DFT results

| crystal | case | theory | remark | result |
|---|---|---|---|---|
| a-TiSi2O6 | one CH4 molecule | r2SCAN+rVV10 | not checked against measurements; a learned potential made the glass; in some cells counted from a lower form of the glass | solution energy at the most stable site (relative to the free gas, negative if bound, median of 5 cells) -0.33 eV; ΔE_sol with ZPE (most stable site, relative to the free gas, < 0 if bound, median of 5 cells) -0.27 eV |
| Zn2SnO4 (P4122), with 6.25% of Zn replaced by Hf (1.5 × 10^21 cm^-3) | dopants: neutral and periodic, site neighbors: 6 O, lattice: undoped r2SCAN, site symmetry: 2, SOC: off | LAK on r2SCAN geometries | the same calculation in HSE06 missed its lab check; another form is close in energy, and other methods may prefer it | rigid-band blue shift of the absorption edge of the undoped host at the same electron density 1.902 eV; rigid-band conductivity effective mass of the pure host at the same free-electron density 0.575 mₑ; unscreened plasma energy of the undoped host in the rigid-band approximation at the same electron concentration 2.72 eV |